Simulation summary

| formula | space group | system | theory | remark | formation energy [eV] |
|---|---|---|---|---|---|
| UPS | P4/nmm | neutral sulfur-on-phosphorus antisite defect, supercell size: 24 atoms, reference: pure elements | PBEsol+D3(BJ)-ATM | doubtful: it includes the strain energy of another functional's geometry | -0.48 |
| Cu2InAlO4 | C2/m | neutral In vacancy, 32-atom cell, from the pure elements | DFT (PBEsol) | - | 4.80 |
| Ga5MoHf2 | I4/mmm | neutral gallium-on-molybdenum antisite defect, supercell size: 32 atoms, reference: pure elements | DFT (PBEsol) | - | -1.11 |
| InCu2Pd | P4/mmm | neutral indium vacancy, supercell size: 32 atoms, reference: pure elements | r2SCAN meta-GGA | - | 1.59 |
| YLa5Sb6 | C2/m | neutral interstitial copper atom, supercell size: 36 atoms, reference: pure elements | vdW-DF3-opt2 | doubtful: it includes the strain energy of another functional's geometry | 0.00 |
| BiSc4Se3 | Pmmm | neutral interstitial selenium, supercell size: 32 atoms, reference: pure elements | PET-OMAD-S (machine-learned potential) | - | 2.04 |
| SnPb3S4 | Pm | neutral sulfur vacancy (site 4 of 4), supercell size: 32 atoms, reference: pure elements | PET-MAD-S 1.6 (machine-learned potential) | doubtful: it includes the strain energy of another functional's geometry | 2.52 |
| SnGa4Zn3Ca2 | P-4m2 | neutral zinc vacancy (5-fold site), supercell size: 30 atoms, reference: pure elements | DFT (PBEsol) | - | 0.86 |
| In2Ni6C | P4/mmm | neutral nickel vacancy (13-fold site), supercell size: 36 atoms, reference: pure elements | MS1 | doubtful: it includes the strain energy of another functional's geometry | 0.98 |
| TaNbPt14 | P4/mmm | neutral Pt vacancy (site 5 of 5), 32-atom cell, from the pure elements | DFT (PBEsol) | - | 1.67 |
| Y2Pt3PdGe4 | P-4m2 | neutral Pt vacancy (4-fold site), 30-atom cell, from the pure elements | r2SCAN+D3(BJ)-ATM | - | 1.96 |
| La4Rh | I41/amd | neutral La-on-Rh antisite, 30-atom cell, Rh-rich | rev-vdW-DF2 | doubtful: it includes the strain energy of another functional's geometry | 3.71 |
| Ca3Cu8Ga3 | P-1 | neutral Cu vacancy (next to 3 Ca, 3 Cu and 4 Ga), 28-atom cell, from the pure elements | r2SCAN meta-GGA | - | 0.76 |
| Pb3MgS3Se | P1 | neutral magnesium vacancy, supercell size: 32 atoms, reference: pure elements | HSE06 hybrid DFT | doubtful: it includes the strain energy of another functional's geometry | 4.39 |
| TaNb5C3 | R3 | neutral Ta vacancy, 36-atom cell, from the pure elements | r2SCAN meta-GGA | - | 5.30 |
| Al3Au8La3 | P-1 | neutral gold vacancy (site 4 of 4), supercell size: 28 atoms, reference: pure elements | r2SCAN+SOC | doubtful: it includes the strain energy of another functional's geometry | 1.44 |